{"compound": "carbon", "system": "2D form", "method": "rev-vdW-DF2", "remark": "doubtful", "work function Φ [eV]": 4.40}
{"compound": "GST124", "system": "2D form, parallel-stacked bilayer, Te on top of Te", "method": "HSEsol", "remark": "doubtful: the step to a band edge, which was taken from another method's bands, may not hold here", "work function Φ [eV]": 4.25}
{"compound": "HfSeTe", "system": "2D form, two monolayers stacked with a 180° twist, tellurium above tellurium", "method": "optB88-vdW", "work function Φ [eV]": 5.04}
{"compound": "vanadium ditelluride", "system": "2D form, two stacked monolayers, same orientation, tellurium above deeper-lying tellurium", "method": "PBE+D3(BJ)", "work function Φ [eV]": 4.57}